Computed values

1. LaCu4Au8 (space group I4/mmm): DFT-r2SCAN number of 5d electrons per gold atom in filled states 9.7, occupied Au 5d band center relative to the Fermi level -4.65 eV